Computed values

compound & space group & theory & remark & net spin moment [Bohr magnetons per atom] \\
\hline
trigonal Ni4Cu5 & P-3m1, no. 164 & r2SCAN+rVV10 & the magnetic order is undecided & 0.00 \\
monoclinic MgCd2Te3 & Cc, no. 9 & r²SCAN & - & 0.00 \\
cubic Cu6MoO8 & Pm-3, no. 200 & r²SCAN & the magnetic order is undecided & 0.00 \\
TlAlI4 & P21/c & r2SCAN+rVV10 & - & 0.00 \\